Computed values

| formula | case | theory | length of the new Si-Ge bond in the product [Å] | length of the new Cl-Ge bond in the product [Å] |
|---|---|---|---|---|
| Ge(110) surface with all other surface sites capped by H | reaction SiH3Cl(g) → SiH3* + Cl* (dissociative adsorption) at two bonded surface atoms (bare Ge and bare Ge), 1.36 nm² supercell | r2SCAN+rVV10 | 2.39 | 2.21 |